First-principles data

* ordered Sn₀.₅Ge₀.₅O₂ in Cmmm, (010) face, 13.3 Å thick: SevenNet-0 (machine-learned potential) γ_surf 0.92 J/m^2
* AgInSe₂ (silver indium selenide) in P4/nmm, (100) face, 7.9 Å thick: r²SCAN (remark: doubtful: it includes the strain energy of another functional's geometry) γ_surf 0.37 J/m^2
* Sn₂K₂CTe in P3m1, (112̄0) face, 3.8 Å thick: LDA (remark: doubtful: it includes the strain energy of another functional's geometry) γ_surf 0.32 J/m^2
* InSb (indium antimonide) in Pa3̄, (001) face, 11.9 Å thick: PBEsol γ_surf 0.37 J/m^2
* NbTiO₄ in Cmmm, (100) face, 6.6 Å thick: CHGNet 0.3.0 (machine-learned potential) γ_surf 0.43 J/m^2
* Hf₄N₃ in I4/mmm, (100) face, 4.5 Å thick: PBEsol (remark: doubtful: it includes the strain energy of another functional's geometry) γ_surf 1.93 J/m^2
* Ga₄CaBaP₄ in P3̄m1, (112̄0) face, 5.9 Å thick: optB88-vdW (remark: doubtful: it includes the strain energy of another functional's geometry) γ_surf 0.96 J/m^2
* WSiC₂ in P6₃mc, (112̄0) face, 4.6 Å thick: SevenNet-l3i5 (machine-learned potential) γ_surf 2.71 J/m^2
* wurtzite indium nitride, (101̄0) face, 12.3 Å thick: PBE (remark: doubtful: it includes the strain energy of another functional's geometry) γ_surf 1.29 J/m^2
* AlGa₃N₃P in Cm, (010) face, 6.7 Å thick: PET-OMat-S (machine-learned potential) γ_surf 0.77 J/m^2
* L12 SnPd₃, (111) face, 6.9 Å thick: SCAN (remark: doubtful: it includes the strain energy of another functional's geometry) γ_surf 1.27 J/m^2
* CoPtOSe in R3m, (112̄0) face, 4.7 Å thick: revPBE (remark: doubtful: it includes the strain energy of another functional's geometry) γ_surf 0.55 J/m^2
* CaMgF4 in Cmmm, (010) surface, 7.1 Å film: LAK (remark: doubtful: it includes the strain energy of another functional's geometry) γ_surf 0.67 J/m^2
* CoNiSi2 in Pmc21, (010) surface, 11.5 Å film: PBE (remark: doubtful: it includes the strain energy of another functional's geometry) γ_surf 3.11 J/m^2
* MnTe (manganese telluride) in P6₃/mmc, (112̄0) face, 8.3 Å thick: PBEsol (remark: not the ground state) γ_surf 0.62 J/m^2
* ordered Zr₀.₅Ti₀.₅Si₂ in F222, (110) face, 8.5 Å thick: LDA (remark: doubtful: it includes the strain energy of another functional's geometry) γ_surf 2.32 J/m^2